Calculated properties

compound & system & functional & remark & result \\
\hline
N,N'-dimethyl-2,4-pentanediimine (enamine) adsorbed on α-cristobalite SiO2(101) with 4.9 single silanols per nm² & adsorbed as the whole molecule, 0.61 per square nanometre & HSE06-D3//r²SCAN+rVV10 & the same calculation in r2SCAN+rVV10 missed its lab check; at best metastable, as a reacted form is lower in r2SCAN+rVV10 & adsorption energy (negative if bound) -1.19 eV \\
Ir(CO)$_4$* → Ir(CO)$_3$* + CO* on Ir(111) & - & rev-vdW-DF2 & this method puts whole depositions too far uphill; a ligand is bound by another atom than usual & reaction energy (each species adsorbed separately) -0.65 eV \\
TiN (100), bare & reaction C6H6 → C6H5* + H* (by C-H scission, with the H going to the surface's N), supercell area of 1.16 nm² & rev-vdW-DF2//r²SCAN+rVV10 & not checked against measurements; its electronic state is in doubt & reaction energy (from the separated reactants to the adsorbed products) 0.77 eV \\
β-Ga$_2$O$_3$ (C2/m) with 8.33% Sn occupancy of the Ga sublattice (N_Sn = 3.2×10²¹ cm⁻³) & neutral dopant in a periodic supercell, site coordinated by 6 O, undoped r2SCAN lattice parameters, C$_s$ site symmetry, without SOC & LAK on r²SCAN geometries & the same calculation in HSE06 missed its lab check & computed change in the band gap on doping (between the host-like band edges) -0.126 eV \\
gaseous AlH3(SMe2) & - & PBE0-D3(BJ) & - & shortest Al-H distance (centre to ligand) 1.597 Å; longest Al-H distance (centre to ligand) 1.607 Å; Al-S distance (centre to ligand) 2.438 Å; intrinsic atomic orbital charge on the central Al 0.42 e; Bader charge on the central Al 2.23 e \\
a C dangling bond (backed by three C, a C on a Si site of the top layer) with N in place of the C near the interface of SiO2 on the polar faces of 4H-SiC (model 4) & 1.1 Å into the 4H-SiC from interface 1, the Si face, (0001), of 4H-SiC against SiO2 & HSE & one site in one model & net spin moment (charge state -1) 1 μB; length of the N atom's shortest bond, to C (charge state -1) 1.5 Å; intrinsic atomic orbital (IAO) charge of the N atom (charge state -1) -0.31 e; largest Hirshfeld spin of one atom, on N (charge state -1) 0.55 μB \\
(0001) facet of Ti$_5$Si$_3$, Si/Ti-terminated, with adsorbed N(CH$_3$)$_2$ & A = 1.44 nm² & RPBE//rev-vdW-DF2 & not checked against measurements; a forced packing, past saturation; its magnetic state may differ from rev-vdW-DF2's & mean formation energy per adsorbate (6.3 per nm², against CH4(g), NH3(g) and H2(g)) 3.01 eV \\
the gas-phase reaction InF3 + NH3 → InF2(NH2) + HF & - & ωB97M(2)//PBE0-D3(BJ) & not checked against measurements & reaction enthalpy at 298 K 24.3 kJ/mol \\